DFT results

With r2SCAN meta-GGA, we obtain for a Zn atom (bonded to 4 O; to 3 O without the defect; 3.98 Å from the defect) at interstitial H (charge -1; as a hydroxyl; nearest metals Zn at 2.4 Å, Zn at 2.5 Å, Zn at 2.6 Å, In at 3.1 Å and Ga at 3.3 Å) in InGaZnO₄ (amorphous, low density, 5.24 g/cm³) (remark: such values missed their lab check; a learned potential made the glass; metals trap two of the electrons, and in HSE06 such forms are almost never as stable as charge +1; includes a lasting rearrangement of the glass) a QCC C_Q for Zn-67 of -30.4 MHz and a quadrupolar asymmetry of 0.47. Calculations on OH/α-quartz SiO₂(0001), geminal silanol density 9.7 nm⁻² (coverage 0.70 per nm², intact) with r²SCAN+rVV10 (remark: this method missed its lab check) yield an Ead (negative values indicate attraction to the surface) of -0.41 eV.